Within r²SCAN+rVV10, an isolated Zr adatom on the bare AlN(10-10) surface (remark: the program warned about an electronic state) is found to have a nearest-neighbour distance to N at the saddle point for the most facile hop of 1.91 angstrom, a hTS of the easiest hop (zero at the clean surface's outermost atom) of 1.82 angstrom, a Bader charge at the saddle point of the lowest-barrier hop of 0.92 e and an adatom spin moment magnitude (Hirshfeld) at the lowest-barrier hopping saddle point of 0.82 μ_B.